{"formula": "Ti5ZnGa3", "sg": "No. 193", "xc": "r²SCAN", "electric field gradient Vzz at Zn [×10²¹ V/m²]": -1.47, "electric field gradient asymmetry η at the zinc nucleus": 0.00, "unsigned quadrupole coupling constant (QCC) of Zn [MHz]": 4.32, "highest-frequency Zn NQR line [MHz]": 1.30, "electric field gradient Vzz at Ga [×10²¹ V/m²]": -5.30, "electric field gradient asymmetry η at the gallium nucleus": 0.16}
{"formula": "Ba2Al2Sn5", "sg": "P4/mmm", "xc": "r²SCAN", "number of 5p electrons per barium atom in filled states": 6.0, "occupied Ba 5p band center relative to the Fermi level [eV]": -13.65, "number of 3p electrons per aluminum atom in filled states": 2.3, "occupied Al 3p band center relative to the Fermi level [eV]": -3.41, "number of 5s electrons per tin atom in filled states": 1.6, "occupied Sn 5s band center relative to the Fermi level [eV]": -6.83}
{"formula": "Ti2Ta2NbB6", "sg": "Cmmm", "xc": "r²SCAN", "Ti-3d N(EF) per eV per Ti atom": 0.40, "Ta-5d N(EF) per eV per Ta atom": 0.32, "Nb-4d N(EF) per eV per Nb atom": 0.28, "B-2p N(EF) per eV per B atom": 0.041}
{"formula": "AgV2O6", "sg": "No. 2", "xc": "r²SCAN", "net magnetic moment μ [Bohr magnetons per atom]": 0.00}
{"formula": "SrMg5Al2", "sg": "No. 71", "xc": "r²SCAN", "unscreened Drude ħω_p [eV]": 4.56, "minimum unscreened plasma energy over polarizations [eV]": 4.48, "lowest plasmon energy ħω_pl [eV]": 11.06, "plasmonic FOM (−Re ε/Im ε) at 633 nm": 0.38, "percentage of solar radiation absorbed by an opaque slab [%]": 33, "fraction of daylight transmitted by a 10-nm-thick film [%]": 16}
{"formula": "Rb2AsHCl6", "sg": "Cm", "xc": "r2SCAN+SOC", "valence-band spin-splitting energy [meV]": 8, "spin splitting of the conduction band [meV]": 0.00, "spin-splitting strength α in the conduction band [eV Å]": 0.05}
{"formula": "Gd2CoGe2", "sg": "C2/m", "xc": "r²SCAN", "electric field gradient Vzz at Co [×10²¹ V/m²]": 4.44, "electric field gradient asymmetry η at the cobalt nucleus": 0.95, "unsigned quadrupole coupling constant (QCC) of Co [MHz]": 45.1, "highest-frequency Co NQR line [MHz]": 8.72}
{"formula": "NdNiGa2", "sg": "No. 65", "xc": "r²SCAN", "CIE L*": 73, "colour parameter a*": -1, "colour coordinate b*": 7, "C*ab": 7}
{"formula": "Mg(HSeO3)2·4H2O", "sg": "C2/c", "xc": "r2SCAN+SOC", "valence-band spin-splitting energy [meV]": 0.00, "VB spin-splitting coefficient α [eV Å]": 0.00, "spin splitting of the conduction band [meV]": 0.00, "spin-splitting strength α in the conduction band [eV Å]": 0.00}
{"formula": "Fe3V(PO4)6", "sg": "R3", "xc": "r2SCAN+U", "net magnetic moment μ [Bohr magnetons per atom]": 0.26}
{"formula": "Y5Te", "sg": "P4/mmm", "xc": "r²SCAN", "unscreened Drude ħω_p [eV]": 1.85, "minimum unscreened plasma energy over polarizations [eV]": 1.67, "lowest plasmon energy ħω_pl [eV]": 13.32, "percentage of solar radiation absorbed by an opaque slab [%]": 48, "fraction of daylight transmitted by a 10-nm-thick film [%]": 32, "hyperbolic bandwidth [eV]": 0.00}
{"formula": "C7H6CuIN4", "sg": "No. 5", "xc": "r2SCAN+rVV10", "bulk modulus divided by modulus of rigidity": 2.40, "longitudinal sound velocity [km/s]": 3.28, "transverse acoustic velocity [km/s]": 1.70, "average speed of sound [km/s]": 1.90, "Debye temperature (ΘD) [K]": 248, "minimum lattice thermal conductivity [W/(m·K)]": 0.71}